{"formula": "Au4Ge", "sg": "I4/m", "xc": "DFT-HSE06", "lowest optical phonon at the zone centre (negative if imaginary) [cm⁻¹]": 52.82}
{"formula": "KBaBi", "sg": "P-62m", "xc": "AM05", "lowest optical phonon at the zone centre (negative if imaginary) [cm⁻¹]": 36.62}
{"formula": "ordered Cd0.5Hg0.5S0.5Se0.5", "sg": "P3m1", "case": "biaxially strained by -1.6% in the (0001) plane", "xc": "Stillinger-Weber (force field)", "lowest optical phonon at the zone centre (negative if imaginary) [cm⁻¹]": 67.96}
{"formula": "Rb2HgSe2", "sg": "C2/m", "xc": "DFT-PBEsol", "lowest optical phonon at the zone centre (negative if imaginary) [cm⁻¹]": 26.21}